First-principles data

formula, symmetry, system, expt., method, remark, result
SrNi₃, R3̄m, -, -, HSE06 hybrid DFT, -, lowest optical phonon at the zone centre (negative if imaginary) -116.7 cm⁻¹
Nb₂Mo₃, R3̄m, at 2 GPa, -, DFT (PBEsol), -, lowest optical phonon at the zone centre (negative if imaginary) 201.4 cm⁻¹
Mg₂GeO₄, Imma, -, -, r2SCAN meta-GGA, -, lowest optical phonon at the zone centre (negative if imaginary) 155.1 cm⁻¹; mean lattice thermal conductivity at 300 K 20.16 W/(m K); mean lattice thermal conductivity at 300 K with a single isotope of each element 20.62 W/(m K)
coesite (SiO₂), -, +2.4% (100) biaxial strain, "unstrained SiO2 (amorphous): electronic permittivity = 2.25; unstrained SiO2 (coesite, C2/c): refractive index = 1.59 (at 589 nm, single listed index)", DFT (PBEsol), -, lowest optical phonon at the zone centre (negative if imaginary) 63.61 cm⁻¹; mean electronic relative permittivity 2.648; long-wavelength refractive index (mean over directions) 1.627
Ga2GeSe, I-42d, -, -, DFT (PBEsol), -, lowest optical phonon at the zone centre (negative if imaginary) 62.29 cm⁻¹
TlSbF₄, C2, -, -, MACE-MPA-0 (machine-learned potential), -, lowest optical phonon at the zone centre (negative if imaginary) 31.11 cm⁻¹
BaCdGa, P63/mmc, on the lattice of BaCdSn, -, r2SCAN meta-GGA, -, lowest optical phonon at the zone centre (negative if imaginary) 46.05 cm⁻¹
L10 VIr, -, shear strain of +5.4% between the [110] and [001] directions, -, optB88-vdW, -, lowest optical phonon at the zone centre (negative if imaginary) 142.7 cm⁻¹
BaAu₂SnS₂Se₂, C2, -, -, HSE06 hybrid DFT, -, lowest optical phonon at the zone centre (negative if imaginary) 33.10 cm⁻¹
FeCo₂Pt, P4/mmm, -, -, HISS, doubtful: it relaxed to a cell whose proportions differ from the given one's by over 8%, lowest optical phonon at the zone centre (negative if imaginary) 136.3 cm⁻¹
Pb₂CaS₃, P3̄m1, -, -, DFT (PBEsol), -, lowest optical phonon at the zone centre (negative if imaginary) 47.57 cm⁻¹
Cu₂Al₂SSe₃, C2, -, -, rVV10+U, -, lowest optical phonon at the zone centre (negative if imaginary) 62.90 cm⁻¹
Al₇P₃As₃Sb, R3m, -, -, DFT (PBEsol), -, lowest optical phonon at the zone centre (negative if imaginary) 38.31 cm⁻¹; mean lattice thermal conductivity at 300 K 24.65 W/(m K); lattice thermal conductivity across the c axis at 300 K 30.60 W/(m K); lattice thermal conductivity along the c axis at 300 K 12.74 W/(m K); mean lattice thermal conductivity at 300 K with a single isotope of each element 24.77 W/(m K)
La₃ZnIn₂, P4/mmm, "(001) plane strained biaxially by +2.25%, remaining dimensions unchanged", -, HSE06 hybrid DFT, -, lowest optical phonon at the zone centre (negative if imaginary) 56.08 cm⁻¹
KTe, Pbam, -1.6% (001) biaxial strain, -, r2SCAN meta-GGA, -, lowest optical phonon at the zone centre (negative if imaginary) 27.52 cm⁻¹
CaHfO₃, Cmcm, -, -, MACE-MPA-0 (machine-learned potential), -, lowest optical phonon at the zone centre (negative if imaginary) 63.24 cm⁻¹
MgZrIrAl, F4̄3m, -, -, SG4, -, lowest optical phonon at the zone centre (negative if imaginary) 152.7 cm⁻¹; mean electronic relative permittivity 18.93; long-wavelength refractive index (mean over directions) 4.351; birefringence (extraordinary less ordinary index) 0.000
ordered SnS₁.₂₅Te₀.₇₅, P3m1, -, -, rVV10, -, lowest optical phonon at the zone centre (negative if imaginary) 12.17 cm⁻¹
BaPdO₃, P6₃mc, -, -, DFT (PBEsol), -, lowest optical phonon at the zone centre (negative if imaginary) 82.89 cm⁻¹
alpha-quartz GeO2, P3121, -3% biaxial strain in the (0001) plane, -, DFT-LDA, -, lowest optical phonon at the zone centre (negative if imaginary) 138.7 cm⁻¹
wolframite InNbO₄, -, shear strain of +1.5% between the [100] and [010] directions, -, PET-MAD-S 1.6 (machine-learned potential), -, lowest optical phonon at the zone centre (negative if imaginary) 115.3 cm⁻¹
BaAs2, C2/c, -, -, HSE06 hybrid DFT, -, lowest optical phonon at the zone centre (negative if imaginary) 40.49 cm⁻¹
TiSSe, P3m1, -, -, rVV10, -, lowest optical phonon at the zone centre (negative if imaginary) 25.53 cm⁻¹
H4SnAs2F2, C2/m, -, -, HSE06+D3(BJ), -, lowest optical phonon at the zone centre (negative if imaginary) 49.22 cm⁻¹